Computed values

monoclinic ordered Sn0.4Ge0.2Si0.4 (C2/m, monoclinic), As_Ge center, sublattice concentration 1/6 / vdW-DF-cx (remark: doubtful: it includes the strain energy of another functional's geometry) / substitutional energy 0.34 eV
chalcopyrite CuInSe2 (I-42d), Hg substituting for Cu, 1 in 8 / LDA (remark: doubtful: it includes the strain energy of another functional's geometry) / substitutional energy 0.97 eV
trigonal Ta2NbWS8 (P3m1, trigonal), Se_S center (site 4 of 8), sublattice concentration 1/32 / PET-MAD-S 1.6 (machine-learned potential) (remark: doubtful: it includes the strain energy of another functional's geometry) / substitutional energy 0.57 eV
fluorite-type PtSn2, Be_Pt center, sublattice concentration 1/8 / PBEsol / substitutional energy 2.18 eV
HgO (P3221), Pb substituting for Hg, 1 in 12 / HSE06 (remark: doubtful: it includes the strain energy of another functional's geometry) / substitutional energy -1.09 eV
L12 Cu3Zn, Au_Cu center, sublattice concentration 1/24 / BEEF-vdW (remark: doubtful: it includes the strain energy of another functional's geometry) / substitutional energy -0.05 eV
triclinic V9Te8 (P1, triclinic), Bi_V center (site 1 of 9), sublattice concentration 1/18 / r2SCAN+D3(BJ)-ATM (remark: doubtful: it includes the strain energy of another functional's geometry) / substitutional energy -1.25 eV
Sn7Ge7Si2 (P3m1), In substituting for Ge (site 3 of 7), 1 in 21 / HSE06 (remark: doubtful: it includes the strain energy of another functional's geometry) / substitutional energy 0.65 eV
monoclinic ordered Zr0.5Ti0.5Te2 (P2/m, monoclinic), Sc_Zr center, sublattice concentration 1/4 / r2SCAN+rVV10+SOC (remark: doubtful: it includes the strain energy of another functional's geometry) / substitutional energy -0.46 eV
BaCu2Si (R-3m), Ni substituting for Cu, 1 in 16 / r²SCAN / substitutional energy -0.33 eV
rhombohedral strontium tin oxide (R-3c, rhombohedral), Pb_Sn center, sublattice concentration 1/8 / PBEsol / substitutional energy 2.81 eV
rhombohedral BaPt3 (R-3m, rhombohedral), Sr_Ba center, sublattice concentration 1/8 / r²SCAN / substitutional energy 0.19 eV
orthorhombic Mg2AgGa8 (Cmmm, orthorhombic), Ge_Ga center (site 3 of 3), sublattice concentration 1/24 / r²SCAN / substitutional energy 0.38 eV
chalcopyrite CdSiAs2 (I-42d), N substituting for As, 1 in 16 / PET-OMAD-S (machine-learned potential) / substitutional energy -0.09 eV
monoclinic dimagnesium tricarbide (C2/m, monoclinic), Cd_Mg center, sublattice concentration 1/24 / PBEsol / substitutional energy 2.08 eV
tetragonal Hf2Ge (I4/mcm, tetragonal), As_Ge center, sublattice concentration 1/8 / PBEsol / substitutional energy -0.51 eV